First-principles data

| compound | system | theory | remark | result |
|---|---|---|---|---|
| amorphous Al2O3 with 7.2 OH groups/nm² | surface O atom (bonded to H and 2 Al; donating an H bond to O; 2.6 Å below the adsorbate-free surface's top heavy atom) beside intact adsorbed SiMeCl3, coverage 0.90 per nm² | r²SCAN on r²SCAN+rVV10 geometries | one small patch, and a learned potential made the glass; the surface is metastable, as it has a lower form; at best metastable, as a reacted form is lower; a bond of the surface opens | initial-state Bader charge of O (no core hole) -1.57 e; Bader charge on core-ionised O, counting the hole's positive charge -0.94 e |
| α-cristobalite SiO2(101) surface with 4.9 single silanol groups per nm² | O atom (in Cl3H2HfO3Zr; bonded to H, Zr and Hf) of the adsorbed product of the step Zr-O-H* + HfCl4 → Zr-O-HfCl3* + HCl (earlier: ZrCl4 binds at O-H and loses Cl as HCl, then H2O replaces the grafted group's Cl with OH, releasing HCl (three times)), coverage 0.61 per nm² | r²SCAN on r²SCAN+rVV10 geometries | the product may have lower forms | initial-state Bader charge of O (no core hole) -1.32 e; Bader charge on core-ionised O, counting the hole's positive charge -0.83 e; adsorbate Bader electron gain in the core-hole state (overstates charge transfer) 0.14 |
| monoclinic HfO2(-111) hydroxylated to 2.3 bridged and 2.3 terminal OH groups/nm² | surface O atom (bonded to 3 Hf, and to Hf of the adsorbate; 1.1 Å below the adsorbate-free surface's top heavy atom) beside intact adsorbed Hf(NEtMe)4, coverage 0.76 per nm² | r²SCAN on r²SCAN+rVV10 geometries | - | initial-state Bader charge of O (no core hole) -1.36 e; Bader charge on core-ionised O, counting the hole's positive charge -0.83 e |
| clean amorphous InGaZnO4 | surface O atom (bonded to Ga and In; level with the surface's top heavy atom; one of 2 alike) | r²SCAN on r²SCAN+rVV10 geometries | one small patch, and a learned potential made the glass | initial-state Bader charge of O (no core hole) -1.15 e; Bader charge on core-ionised O, counting the hole's positive charge -0.70 e; range (max − min) of O 1s shifts over like atoms in the initial-state approximation 0.08 eV |